First-principles data

Compound	Case	Theory	Remark	Activation barrier (from the adsorbed state) [eV]	Transition-state energy (relative to the separated reactants) [eV]
a-HfO2 with 6.7 F/nm²	reaction Ru(dmbd)(CO)3 → Ru(dmbd)(CO)2* + CO (Ru(dmbd)(CO)3 = tricarbonyl(2,3-dimethylbutadiene)ruthenium), 1.19 nm² supercell	ωB97M-V//r²SCAN+rVV10	r2SCAN+rVV10 missed its lab check on barriers; one patch of a glass that a learned potential made; the slab has a lower form	1.22	0.04